First-principles data

Compound & Case & Theory & Remark & Result \\
\hline
hydroxylated (-111) surface of monoclinic HfO2 (2.3 terminal OH/nm², 2.3 bridging OH/nm², 2.3 H2O/nm²) & Sn atom (in C8H25N4Sn; bonded to 4 N, and to 2 O of the surface) of reacted Sn(NMe2)4 (turned into C8H25N4Sn (with H from the slab, on Hf and O)), coverage 0.76 per nm² & r2SCAN ΔSCF on r2SCAN+rVV10 geometries & not checked against measurements; other products may be lower & Sn 3d5/2 core-level shift vs. Sn bonded to 4 N in gas-phase tetrakis(dimethylamido)tin -0.22 eV; initial-state part of the Sn 3d5/2 shift (relative to Sn bonded to 4 N in gaseous Sn(NMe2)4) 0.68 eV; final-state (screening) part of the Sn 3d5/2 shift (relative to Sn bonded to 4 N in gaseous Sn(NMe2)4) -0.90 eV \\
gaseous tin tetrachloride (SnCl4) & Sn atom (bonded to 4 Cl), isolated molecule & all-electron r2SCAN ΔSCF on r2SCAN+rVV10 geometries & - & core-level Sn 3d5/2 binding-energy shift (relative to Sn bonded to 4 C in gaseous SnMe4) 3.70 eV \\